Task: estimate the DFT (r2SCAN) result for the Si–vacancy pair moving on the Al sublattice in w-AlN (path: the lowest for long-range travel within one plane, charge -2) (remark: a rival form or path lies close; not checked against measurements).
Answer: activation energy for migration under hydrostatic strain, volume change -1.5% 3.282 eV, activation energy for migration under hydrostatic strain, volume change +1.5% 3.441 eV, hopping barrier for (001) biaxial strain of -2% 3.182 eV, hopping barrier for (001) biaxial strain of +2% 3.538 eV, migration energy at -1% strain under uniaxial stress along [100], most favorable orientation 3.231 eV and migration energy at +1% strain under uniaxial stress along [100], most favorable orientation 3.347 eV

Q: What does harmonic transition-state theory on r²SCAN+rVV10//rev-vdW-DF2 give for the reaction CHCHCCHC* → CHCCHC* + CH* on Co(0001) (remark: the same calculation in rev-vdW-DF2 missed its lab check on barriers; its magnetic state may differ from rev-vdW-DF2's)?
A: The base-10 logarithm of the forward reaction rate constant in s⁻¹ at 200 °C is -0.5, the base-10 logarithm of the forward reaction rate constant in s⁻¹ at 300 °C is 1.9, the base-10 logarithm of the forward reaction rate constant in s⁻¹ at 400 °C is 3.6 and the log10 of the backward rate constant in site⁻¹ s⁻¹ at 300 °C and unit coverages is 4.1.

Task: estimate the DFT (r2SCAN) result for an O atom (bonded to 1 Ga and 2 Zn; 3.06 Å from the defect) at an O vacancy (charge 0; the missing O was bonded to 1 Ga and 2 Zn; nearest metals Ga at 1.6 Å, Zn at 1.7 Å, Zn at 2.4 Å, Zn at 2.8 Å and Zn at 2.8 Å) in amorphous Ga-Zn-O with Ga:Zn = 1:5 (remark: such values missed their lab check; a learned potential made the glass; the sign means little, as η is near 1).
Answer: ¹⁷O NMR quadrupolar coupling parameter C_Q -3.37 MHz and EFG asymmetry parameter η 0.99

Task: estimate the RPBE//rev-vdW-DF2 result for Nb(cyclo[CCHCHCHCH]) adsorbed on Si-terminated NbSi2(10-12) (remark: the same calculation in rev-vdW-DF2 missed its lab check).
Answer: E_f [reference phases: Nb(s), CH4(g), H2(g)] 5.05 eV

Q: What does rev-vdW-DF2 give for the reaction H2* + F* → HF* + H* on Si-terminated hexagonal MoSi2(10-11) (remark: not checked against measurements)?
A: The ΔE_rxn (species adsorbed separately) is 0.61 eV.

Q: What does hybrid DFT (HSE06) give for an adatom of N on the S face of free-standing Janus 2H-MoSSe monolayer?
A: The favored charge state with the Fermi energy at the gap centre is 0.00 e, the upper end of the range of stable charges is 1 e and the most negative thermodynamically stable charge is -1 e.

Task: estimate the DFT (r2SCAN) result for O vacancy with added H near the amorphous HfO2/amorphous InGaZn4O7 interface (1.0 Å into the a-HfO2 from interface 1) (remark: one site in one model; shallow levels aren't counted; the passivant doesn't stay bonded at the defect; includes a wider rearrangement of the stack; its depth differs with its charge).
Answer: charge state stable throughout the band gap of amorphous InGaZn4O7 3 e

Task: estimate the PBE0-D3(BJ) on r²SCAN+rVV10 geometries result for one Ar atom in a-SiBCN (8 at.% H, Si28B24N54C8H10 supercell) (remark: not checked against measurements; the glass is a bond-switching model).
Answer: median permeation activation energy EP (5 cells, maximum along the most favorable pathway through the glass, measured from the free gas) 1.45 eV

Task: estimate the RPBE on PBEsol geometries result for Nb on W's site at the 1/2⟨111⟩ edge dislocation in W (Im-3m) (b = 1/2⟨111⟩, line direction ⟨112⟩, slip plane (110), defect spacing of 7.7 Å along the line) (remark: the same calculation in r2SCAN missed its lab check).
Answer: defect–dislocation interaction energy, with attraction counted as positive 0.44 eV

Task: estimate the ωB97M-V//ωB97X-D3(BJ) result for gaseous SiH2MeCl (name: chloro(methyl)silane) (remark: the ion is at best metastable).
Answer: adiabatic electron affinity (EA_a) -0.59 eV

Q: What does HSE06 (relaxed in HSE06) + transition-state theory with r²SCAN prefactors give for oxygen vacancy (V_O) in amorphous indium gallium zinc oxide with In:Ga:Zn = 1:3:6 (154-atom model no. 6) (remark: a learned potential made the glass; not checked against measurements; corrected for the glass's own relaxation)?
A: The activation energy of the defect diffusion coefficient, charge +2, 100–400 °C is 1.29 eV and the log10 D0 (cm²/s), q = +2, 100–400 °C is -3.5.

Q: What does r²SCAN+rVV10 give for a 3-atom tantalum nucleus on the clean TaC(100) surface (lowest-energy isomer identified, without surface reaction) (remark: this method missed its lab check; rests on an intact structure that is metastable against reacting with the surface)?
A: The −E_form per atom of the adsorbed cluster, relative to isolated adatoms (positive = stable) is 1.18 eV, the adatom detachment energy (one atom, final state an isolated adatom) is 1.66 eV, the per-atom energy with the bulk metal as zero is 1.90 eV and the per-atom atomization energy of the supported cluster, to free atoms and the bare surface is 6.41 eV.

Task: estimate the rev-vdW-DF2 result for Al/Ir-terminated IrAl(110) with one Ir atom 2.3 Å below the surface replaced by Ge.
Answer: Ge height above the topmost atoms of the clean surface -1.83 Å, Δr(Ge) relative to the lattice site 0.51 Å, Ge–Ir nearest-neighbour distance 2.59 Å, Ge–Al nearest-neighbour distance 2.70 Å, atoms-in-molecules (AIM) charge of germanium -0.20 e and max. host atom displacement 0.40 Å

Task: estimate the LAK on r²SCAN geometries result for an In atom (bonded to 5 O; to 6 O without the defect; 3.93 Å from the defect) at interstitial H (charge -1; as H on metal; nearest metals Ga at 1.6 Å, Zn at 1.8 Å, Ga at 2.9 Å, In at 3.0 Å and Ga at 3.2 Å) in glassy InGaZnO4 (remark: such values missed their lab check, which had only other elements; a learned potential made the glass; usually not the lowest form at this charge).
Answer: ¹¹⁵In NQCC (C_Q) -191 MHz

Q: What does ωB97M-V/SMD//B3LYP-D4 with no outer waters give for aqueous-phase [CoF2(OH)(H2O)3] (S = 0 state in an octahedral environment) (remark: a closed shell was kept, though an open one is lower)?
A: The energy of the highest occupied molecular orbital is -10.213 eV, the E_LUMO (possibly a diffuse state) is 0.158 eV, the ΔG_solv (implicit solvent) is -151.5 kJ/mol and the molecular electric dipole moment is 6.07 D.

Q: What does HSE06-D3(BJ)//r²SCAN+rVV10 give for the reaction Ru(C6H6)(chd·H)* + H2 → Ru(chd·H)(H2)* + C6H6 (with further changes of bonds) on methylated amorphous SiO2 (a model of SiOCH), with 2.8 Si-CH3 and 1.4 OH per nm², carrying the product of O-H* + Ru(C6H6)(chd) → O-Ru(C6H6)(chd·H)* (1.45 nm² supercell) (remark: not checked against measurements; one patch of a glass that a learned potential made; other bonds change too; the slab may have a lower form)?
A: The final-state energy with products adsorbed, relative to reactants at infinite separation is 0.60 eV, the reaction energy from the separated reactants to the separated products is 1.16 eV and the desorption energy of the gaseous by-product is 0.56 eV.